Computed values

## cubic Zn3MgSe4 [No. 215], substitutional rhenium on the zinc site, alloy with ordered site occupancies
DFT (r2SCAN) results
remark: this charge state isn't settled
Q_Bader(Re), q = +1: 0.83 e

## orthorhombic Si2N2O (disilicon dinitride oxide) [No. 36], substitutional nickel on the silicon site, charge 0, spin 2, about C1 symmetry, nucleus: N with 2 Si at 1.69 Å and 1 Ni at 1.85 Å, 1.85 Å from the atom with the most spin
hybrid DFT (HSE06) results
p-projected spin magnetization within the atom's PAW sphere: 0.188 electrons